According to r2SCAN+rVV10, a Bi(0001)/MoSe2(0001) junction has a closest atomic contact across the interface of 3.48 Å and an interfacial dipole of -0.42 eV.